Relaxed structures from a DFT study of HBr adsorbed on GaN(10-10), with one F on each top Ga and one H on each top N

They can include metastable forms and reference structures, such as a clean host or a free molecule. Learned potentials proposed many of the starting structures, and made any amorphous part.

A slab (BrF12Ga48H13N48), relaxed in r2SCAN+rVV10 with the first 60 atoms held:
122
Lattice="10.8451 0 0 -4.9375 9.0948 0 0 0 29" pbc="T T F"
F 1.775 0.061 5
F 4.566 1.577 5.001
F 7.358 3.093 5.001
F -0.695 4.609 5
F 2.098 6.124 5
F 4.889 7.641 5
H 8.356 1.256 5.646
H 0.303 2.772 5.646
H 3.095 4.287 5.646
H 5.887 5.803 5.646
H -2.166 7.319 5.646
H 0.626 8.835 5.646
Ga 1.409 0.735 6.594
N 8.537 0.923 6.599
Ga 4.201 2.25 6.594
N 0.484 2.439 6.599
Ga 6.993 3.766 6.594
N 3.276 3.954 6.599
Ga -1.06 5.282 6.594
N 6.068 5.47 6.599
Ga 1.732 6.798 6.594
N -1.985 6.986 6.599
Ga 4.524 8.314 6.594
N 0.807 8.502 6.599
Ga 6.811 0.772 7.478
N 3.098 0.953 7.52
Ga -1.242 2.288 7.478
N 5.89 2.469 7.52
Ga 1.55 3.803 7.478
N -2.163 3.984 7.52
Ga 4.343 5.319 7.478
N 0.629 5.5 7.52
Ga -3.711 6.835 7.478
N 3.421 7.016 7.52
Ga -0.918 8.351 7.478
N -4.632 8.532 7.52
Ga 0 0 9.345
N 7.122 0.199 9.311
Ga 2.792 1.516 9.345
N -0.931 1.714 9.311
Ga 5.585 3.031 9.345
N 1.862 3.23 9.311
Ga -2.469 4.547 9.345
N 4.654 4.746 9.312
Ga 0.324 6.063 9.345
N -3.399 6.262 9.311
Ga 3.116 7.579 9.345
N -0.607 7.777 9.311
Ga 5.423 0 10.237
Ga 8.214 1.516 10.238
Ga 0.162 3.032 10.237
Ga 2.954 4.548 10.237
Ga 5.746 6.063 10.238
Ga -2.307 7.579 10.237
N 1.7 0.198 10.264
N 4.492 1.714 10.264
N 7.284 3.23 10.265
N -0.769 4.745 10.264
N 2.023 6.261 10.264
N 4.816 7.777 10.264
Ga 1.396 0.758 12.095
N 8.518 0.955 12.069
Ga 4.188 2.275 12.095
N 0.466 2.471 12.068
Ga 6.979 3.79 12.096
N 3.259 3.987 12.068
Ga -1.073 5.305 12.096
N 6.051 5.503 12.07
Ga 1.72 6.822 12.096
N -2.003 7.018 12.068
Ga 4.512 8.338 12.095
N 0.79 8.534 12.068
Ga 6.818 0.758 12.988
N 3.097 0.955 13.018
Ga -1.236 2.275 12.986
N 5.888 2.472 13.02
Ga 1.557 3.791 12.985
N 8.679 3.988 13.02
Ga 4.349 5.307 12.987
N 0.627 5.504 13.019
Ga -3.703 6.822 12.988
N 3.42 7.021 13.021
Ga -0.911 8.336 12.985
N -4.633 8.535 13.02
N 7.121 0.194 14.814
Ga 2.783 1.533 14.847
N 9.914 1.71 14.809
N 1.863 3.227 14.807
N 4.657 4.745 14.81
N -3.395 6.26 14.815
N -0.603 7.77 14.81
Ga -0.009 0.017 14.851
Ga 5.576 3.049 14.851
Ga 8.367 4.561 14.853
Ga 0.319 6.072 14.854
Ga 3.109 7.595 14.854
N 1.717 0.169 15.722
Ga 8.226 1.495 15.735
N 4.507 1.684 15.723
Ga 0.175 3.009 15.734
N 7.3 3.197 15.732
Ga 2.965 4.524 15.734
N -0.755 4.707 15.72
Ga 5.758 6.043 15.736
N 2.048 6.229 15.721
Ga -2.295 7.564 15.729
N 4.835 7.747 15.731
Ga 0.492 9.076 15.729
H 1.537 0.501 16.676
H 4.327 2.015 16.677
H 7.12 3.53 16.685
H -0.892 5.011 16.691
H 1.866 6.511 16.691
H 4.654 8.08 16.684
F 8.58 0.817 17.33
F 0.546 2.311 17.318
F 3.347 3.836 17.32
F 6.136 5.378 17.331
F -1.932 6.972 17.36
F 0.795 8.447 17.357
H -0.064 6.685 18.65
Br 0.638 5.461 18.88

A slab (BrF12Ga48H13N48), relaxed in r2SCAN+rVV10 with the first 60 atoms held:
122
Lattice="10.8451 0 0 -4.9375 9.0948 0 0 0 29" pbc="T T F"
F 1.775 0.061 5
F 4.566 1.577 5.001
F 7.358 3.093 5.001
F -0.695 4.609 5
F 2.098 6.124 5
F 4.889 7.641 5
H 8.356 1.256 5.646
H 0.303 2.772 5.646
H 3.095 4.287 5.646
H 5.887 5.803 5.646
H -2.166 7.319 5.646
H 0.626 8.835 5.646
Ga 1.409 0.735 6.594
N 8.537 0.923 6.599
Ga 4.201 2.25 6.594
N 0.484 2.439 6.599
Ga 6.993 3.766 6.594
N 3.276 3.954 6.599
Ga -1.06 5.282 6.594
N 6.068 5.47 6.599
Ga 1.732 6.798 6.594
N -1.985 6.986 6.599
Ga 4.524 8.314 6.594
N 0.807 8.502 6.599
Ga 6.811 0.772 7.478
N 3.098 0.953 7.52
Ga -1.242 2.288 7.478
N 5.89 2.469 7.52
Ga 1.55 3.803 7.478
N -2.163 3.984 7.52
Ga 4.343 5.319 7.478
N 0.629 5.5 7.52
Ga -3.711 6.835 7.478
N 3.421 7.016 7.52
Ga -0.918 8.351 7.478
N -4.632 8.532 7.52
Ga 0 0 9.345
N 7.122 0.199 9.311
Ga 2.792 1.516 9.345
N -0.931 1.714 9.311
Ga 5.585 3.031 9.345
N 1.862 3.23 9.311
Ga -2.469 4.547 9.345
N 4.654 4.746 9.312
Ga 0.324 6.063 9.345
N -3.399 6.262 9.311
Ga 3.116 7.579 9.345
N -0.607 7.777 9.311
Ga 5.423 0 10.237
Ga 8.214 1.516 10.238
Ga 0.162 3.032 10.237
Ga 2.954 4.548 10.237
Ga 5.746 6.063 10.238
Ga -2.307 7.579 10.237
N 1.7 0.198 10.264
N 4.492 1.714 10.264
N 7.284 3.23 10.265
N -0.769 4.745 10.264
N 2.023 6.261 10.264
N 4.816 7.777 10.264
Ga 1.396 0.758 12.095
N 8.519 0.956 12.069
Ga 4.188 2.274 12.095
N 0.466 2.471 12.067
Ga 6.98 3.79 12.096
N 3.259 3.987 12.068
Ga -1.073 5.306 12.096
N 6.05 5.503 12.07
Ga 1.719 6.822 12.096
N -2.003 7.018 12.069
Ga 4.511 8.338 12.095
N 0.79 8.535 12.069
Ga 6.819 0.759 12.986
N 3.097 0.955 13.018
Ga -1.234 2.275 12.986
N 5.888 2.472 13.02
Ga 1.556 3.792 12.982
N 8.679 3.987 13.021
Ga 4.348 5.306 12.987
N 0.627 5.504 13.019
Ga -3.704 6.822 12.987
N 3.421 7.02 13.02
Ga -0.91 8.336 12.987
N -4.633 8.535 13.02
N 7.125 0.197 14.811
Ga 2.784 1.531 14.848
N -0.927 1.711 14.811
N 1.864 3.226 14.804
N 4.654 4.741 14.812
N 7.446 6.258 14.811
N -0.604 7.772 14.811
Ga -0.008 0.015 14.851
Ga 5.576 3.047 14.851
Ga 8.367 4.562 14.854
Ga 0.317 6.074 14.855
Ga 3.109 7.596 14.853
N 1.718 0.167 15.724
Ga 8.227 1.495 15.735
N 4.508 1.683 15.724
Ga 0.175 3.012 15.729
N 7.3 3.197 15.731
Ga 2.962 4.527 15.727
N -0.755 4.709 15.722
Ga 5.757 6.042 15.735
N 2.046 6.231 15.721
Ga -2.295 7.558 15.733
N 4.834 7.746 15.731
Ga 0.496 9.074 15.732
H 1.54 0.496 16.679
H 4.33 2.007 16.68
H 7.121 3.53 16.685
H -0.896 5.027 16.688
H 1.856 6.523 16.687
H 4.653 8.078 16.684
F 8.61 0.833 17.329
F 0.58 2.345 17.325
F 3.292 3.829 17.329
F 6.101 5.359 17.33
F -1.957 6.92 17.345
F 0.846 8.448 17.346
H 1.447 4.171 18.696
Br 0.713 5.384 18.877
